DFT results

hexagonal EuCuSb (space group P6_3/mmc, No. 194), Pb_Sb center, 1 of 8 replaced
functional: PBEsol
electron spin polarization in an energy window around E_F: 95.03 %
total magnetic moment per cell: 55.19 μB
highest spin magnetic moment among all atomic sites: 6.805 μB

trigonal PdNiIn3(10-10) surface (space group P-3m1, No. 164), 11.5 Å thick film
functional: PBEsol
surface energy: 1.33 J m⁻²

monoclinic Sc2Al3Ge2(100) surface (space group C2/m, No. 12), 9.6 Å thick film
functional: HISS
E_vac − E_F: 3.99 eV

hexagonal Pd2Ge
functional: optB86b-vdW
remark: doubtful: it includes the strain energy of another functional's geometry
formation energy: -0.53 eV/atom